DFT results

According to r2SCAN0, SrSm2Al2O7 in I4/mmm has a calculated density of 6.82 g/cm³ and an energy relative to competing phases of -19 meV/atom.

At the r2SCAN level, YZrGa3 in Cmcm shows a calculated density of 6.43 g/cm³, an energy relative to competing phases of 28 meV/atom, a cohesive energy of 4.39 eV/atom and an electronic density of states at the Fermi level N(EF) of 0.39 per eV per atom.